Simulation summary

glassy MgAl2O4, one Kr atom / PBE0-D3(BJ) on r²SCAN+rVV10 geometries (remark: not checked against measurements; a learned potential made the glass; in some cells a lower path may be missing, or the top is approximate, as no saddle converged) / median permeation barrier over 5 cells (highest point on the lowest-barrier path through the glass, relative to the free gas): 5.51 eV / energy barrier for diffusion along the easiest path through the glass (highest point minus lowest-energy site, median of 5 supercells): 3.88 eV
glassy Ta3N5, one He atom, at one cell's bottleneck, in a ring of 5 Ta and 5 N atoms, centred 1.65 Å from the nearest atom of the undisturbed glass, closest contact He to Ta 2.02 Å / r²SCAN+rVV10 (remark: not checked against measurements; a learned potential made the glass; bonds of the glass change) / percolation barrier for permeation through the glass, measured from the free gas: 1.77 eV / bottleneck energy of the easiest diffusion path through the glass, relative to the most stable site: 1.65 eV / zero-point vibrational energy correction to the permeation barrier height: 0.09 eV
glassy SnO2, one H2 molecule, at one cell's bottleneck, in a ring of 4 Sn and 4 O atoms, centred 1.63 Å from the nearest atom of the undisturbed glass, closest contact H to O 1.95 Å / PBE0-D3(BJ) on r²SCAN+rVV10 geometries (remark: not checked against measurements; a learned potential made the glass; for the intact gas, which may also react with the glass; a lower path may be missing) / percolation barrier for permeation through the glass, measured from the free gas: 2.46 eV / bottleneck energy of the easiest diffusion path through the glass, relative to the most stable site: 1.99 eV
amorphous hydrogenated silicon-rich nitride (SiN:H) with 13 atomic percent hydrogen (simulation cell Si52N56H16), one Ar atom, at one cell's bottleneck, in a ring of 6 Si and 4 N atoms, centred 1.04 Å from the nearest atom of the undisturbed glass, closest contact Ar to Si 2.35 Å / rev-vdW-DF2 on r²SCAN+rVV10 geometries (remark: not checked against measurements; the glass is a bond-switching model; bonds of the glass change) / percolation barrier for permeation through the glass, measured from the free gas: 7.28 eV / bottleneck energy of the easiest diffusion path through the glass, relative to the most stable site: 7.42 eV
amorphous TiSi2O6, one Ne atom, at one cell's bottleneck, in a ring of 3 Ti, 3 Si and 6 O atoms, centred 2.17 Å from the nearest atom of the undisturbed glass, closest contact Ne to O 2.45 Å / r²SCAN on r²SCAN+rVV10 geometries (remark: not checked against measurements; a learned potential made the glass) / percolation barrier for permeation through the glass, measured from the free gas: 0.55 eV / bottleneck energy of the easiest diffusion path through the glass, relative to the most stable site: 0.62 eV
amorphous InGaZnO4, one Kr atom, at one cell's bottleneck, centred 0.84 Å from the nearest atom of the undisturbed glass, closest contact Kr to Zn 2.53 Å / r²SCAN on r²SCAN+rVV10 geometries (remark: not checked against measurements; a learned potential made the glass; bonds of the glass change; the gas only turns or shifts at the saddle; one of the path's saddles is unconfirmed, so the barrier may be too low; a lower path may be missing) / percolation barrier for permeation through the glass, measured from the free gas: 5.43 eV / bottleneck energy of the easiest diffusion path through the glass, relative to the most stable site: 2.84 eV
borosilicate glass with four B to 15 Si (modelled as Si30B8O72), one CO2 molecule, at one cell's bottleneck, in a ring of 9 Si, 1 B and 10 O atoms, centred 1.81 Å from the nearest atom of the undisturbed glass, closest contact C to O 2.49 Å / r²SCAN on r²SCAN+rVV10 geometries (remark: not checked against measurements; the glass is a bond-switching model) / percolation barrier for permeation through the glass, measured from the free gas: 0.91 eV / bottleneck energy of the easiest diffusion path through the glass, relative to the most stable site: 1.13 eV
glassy GeSe2, one Xe atom, bottleneck of one cell, d(center–nearest atom) = 2.23 Å in the unperturbed host, guest–host d_min = 3.33 Å for Xe···Se / rev-vdW-DF2 on r²SCAN+rVV10 geometries (remark: not checked against measurements; a learned potential made the glass; what the saddle joins is unconfirmed; counted from a lower form of the glass; the top is approximate, as no saddle converged) / percolation barrier for permeation through the glass, measured from the free gas: 1.51 eV / bottleneck energy of the easiest diffusion path through the glass, relative to the most stable site: 1.68 eV
glassy Hf2Si2O5N2, one H2 molecule, at one cell's bottleneck, in a ring of 3 Hf, 2 Si, 1 N and 4 O atoms, centred 1.57 Å from the nearest atom of the undisturbed glass, closest contact H to O 1.69 Å / rev-vdW-DF2 on r²SCAN+rVV10 geometries (remark: not checked against measurements; a learned potential made the glass; bonds of the glass change) / percolation barrier for permeation through the glass, measured from the free gas: 1.71 eV / bottleneck energy of the easiest diffusion path through the glass, relative to the most stable site: 1.97 eV
amorphous LaAlO3, one H2 molecule, at one cell's bottleneck, in a ring of 2 Al, 2 La and 4 O atoms, centred 1.13 Å from the nearest atom of the undisturbed glass, closest contact H to O 1.87 Å / PBE0-D3(BJ) on r²SCAN+rVV10 geometries (remark: not checked against measurements; a learned potential made the glass; bonds of the glass change; for the intact gas, which may also react with the glass) / percolation barrier for permeation through the glass, measured from the free gas: 1.22 eV
glassy Sc2O3, one H2 molecule, at one cell's bottleneck, in a ring of 3 Sc and 3 O atoms, centred 1.83 Å from the nearest atom of the undisturbed glass, closest contact H to O 1.87 Å / r²SCAN+rVV10 (remark: not checked against measurements; a learned potential made the glass; bonds of the glass change; for the intact gas, which may also react with the glass) / percolation barrier for permeation through the glass, measured from the free gas: 2.03 eV / bottleneck energy of the easiest diffusion path through the glass, relative to the most stable site: 1.36 eV / zero-point vibrational energy correction to the permeation barrier height: 0.21 eV
amorphous GeO2, one NH3 molecule, at one cell's bottleneck, centred 2.81 Å from the nearest atom of the undisturbed glass, closest contact H to O 2.24 Å / r²SCAN on r²SCAN+rVV10 geometries (remark: not checked against measurements; a learned potential made the glass; one of the path's saddles is unconfirmed, so the barrier may be too low; a lower path may be missing) / percolation barrier for permeation through the glass, measured from the free gas: -0.07 eV / bottleneck energy of the easiest diffusion path through the glass, relative to the most stable site: 1.15 eV